Simulation summary

With GGA-PBEsol, we obtain for Ba5V5O14 in P-3m1 (remark: doubtful) a formation energy per atom of -2.76 eV/atom.
With r²SCAN, we obtain for neutral Sc on the Co site in Sc3CoZn2 in P4/mmm, No. 123 (24-atom host supercell) a density of states within about 0.4 eV of the Fermi energy of 0.726 states/eV per atom, a spin polarization near the Fermi level of -2.44 % and a maximum site-projected spin moment of 1.391 μ_B.
Calculations on TaPtCu4 in F-43m, No. 216 with PBEsol+SOC (remark: doubtful: the average over energy may be far from the value at the Fermi level itself, and can even change the other way) yield a density of states within about 0.4 eV of the Fermi energy of 0.444 states/eV per atom.
With rVV10, we obtain for a neutral native C interstitial in SnGe2C in P-6m2, No. 187 (32 atoms per supercell, pure elements as reference) (remark: doubtful: it includes the strain energy of another functional's geometry) a formation energy of 3.59 eV.
With HISS, we obtain for the BaAgBiTe3(010) surface in P21/m, No. 11 (slab thickness = 6.8 Å) an ionization potential of 5.03 eV.
With DFT-LDA, we obtain for the TiNbMoCo(100) surface in Imm2, No. 44 (slab thickness = 11.1 Å) a workfunction of 4.32 eV.
Calculations on the Li3Ba2NbN4(001) surface in C2/c, No. 15 (slab thickness = 9.6 Å) with r2SCAN+SOC yield an ionization potential of 3.09 eV.
Calculations on Cs5HF4 in I4/m, No. 87 with PET-MAD-S 1.6 (machine-learned potential) yield a lowest zone-center optical phonon frequency (negative if imaginary) of 52.55 cm-1.
Calculations on the Sc2Te3(010) surface in Immm, No. 71 (slab thickness = 17.3 Å) with HISS (remark: doubtful: it includes the strain energy of another functional's geometry) yield a specific surface energy of 0.28 J/m^2.
With GGA-PBEsol, we obtain for ordered AlP0.4As0.6 in Imm2, No. 44 (remark: doubtful) a conduction-band effective mass of 0.31 m0.
With HSE, we obtain for the Zn4O3S(100) surface in I-42m, No. 121 (slab thickness = 7.2 Å) a conduction band minimum below the vacuum level of 3.96 eV.
Calculations on the TiVAl2(100) surface in I4/mmm, No. 139 (slab thickness = 11.6 Å) with r2SCAN+D3(BJ)-ATM yield a workfunction of 4.22 eV.
With r2SCAN+rVV10, we obtain for a (001) thin film of ThCo (around 8 Å in thickness) a workfunction of 3.42 eV.
Calculations on the V8Mo(100) surface in I4/mmm, No. 139 (slab thickness = 4.5 Å) with r²SCAN yield a mean NN distance of 2.475 Å, a slab thickness d between the centres of the outermost atoms of 2.607 Å and a shortest interatomic distance d_min of 2.469 Å.
Calculations on As substituting for Te (site 1 of 2) in Pb8Se5Te3 in C2/m (1 in 9) with HSE yield an energy of substitution of 1.54 eV.
With GW (G0W0 from PBE), we obtain for neutral As on the Al site (site 3 of 6) in GaAl6PAs6 in R3m, No. 160 (42-atom host supercell) a computed largest energy gap near the Fermi level of 0.626 eV and a computed gap between the highest occupied and lowest unoccupied levels of 0.600 eV.
Calculations on Ge2TeSe2S4 in C2/m, No. 12 with HSE yield a computed Eg of 0.41 eV.
Calculations on Li replacing Zn in ScZr2Rh4Zn in R-3m, No. 166 (1-in-4 replacement) with HSE yield a density of states within about 0.4 eV of the Fermi energy of 0.386 states/eV per atom.
Calculations on SrPb3O4 in Pm-3m, No. 221 with GGA-PBEsol yield a compression modulus of 99 GPa.
With MACE-MPA-0 (machine-learned potential), we obtain for Cr2Ti3Hf2N7 in R3m a formation energy per atom of -1.37 eV/atom.
Calculations on Ti3Pt2NiSi3 in P3m1 with PET-OMat-S (machine-learned potential) (remark: without LO-TO splitting) yield an ω_max(Γ) of 345 cm-1.
With HSE, we obtain for the (110) surface of Hf5Mn4Ru in P4/mmm (4.4 Å film) a net spin moment of 1.07 μB per atom.
Calculations on HfAs in R3m, No. 160 with r²SCAN yield a density of states within about 0.4 eV of the Fermi energy of 0.263 states/eV per atom.
Measurements on ZnTe (F-43m) find a band gap of 2.26 eV (298 K). With B1WC, we obtain for ZnTe in P6422, No. 181 a computed largest energy gap near the Fermi level of 1.180 eV and a computed gap between the highest occupied and lowest unoccupied levels of 1.180 eV.